Calculated properties

Antimony replacing nitrogen in TiN (titanium nitride) in Fm-3m (Δμi ≤ 0 and vacancy E_f ≥ 0 as the only bounds on the rich limits, no limits from other compounds) was studied in r2SCAN (remark: not checked against measurements), where its solution energy (Ti-rich, Sb from bulk Sb) equals 8.35 eV and its solution energy (N-rich, Sb from bulk Sb) equals 10.57 eV. Within optB86b-vdW on r2SCAN geometries, zirconium replacing silicon in TaSi2 (tantalum disilicide) in P6222 (Δμi ≤ 0 and vacancy E_f ≥ 0 as the only bounds on the rich limits, no limits from other compounds) (remark: not checked against measurements) is found to have a solution energy (Ta-rich, Zr from bulk Zr) of 1.17 eV and a solution energy (Si-rich, Zr from bulk Zr) of 1.85 eV.